{"formula": "rhombohedral K2PbGeBr6", "sg": "R3", "case": "P = 1.5 GPa", "xc": "DD-RSH-CAM", "calculated smallest direct gap [eV]": 2.933}
{"formula": "hexagonal Ti6InGa", "sg": "P-6m2", "xc": "PBEsol", "bulk modulus [GPa]": 123}